{"formula": "wurtzite aluminum nitride", "case": "aluminum-site manganese, charge +1, spin 3/2, about Cs symmetry, nucleus: Al with 4 N at 1.87 to 1.89 Å, 3.16 Å from the atom with the most spin, mean of 2 alike", "xc": "HSE06", "remark": "the isotropic part lacks core polarization", "isotropic component of the aluminum-27 hyperfine interaction [MHz]": 6.26, "b(²⁷Al) = (A∥ − A_iso)/2 [MHz]": 0.82}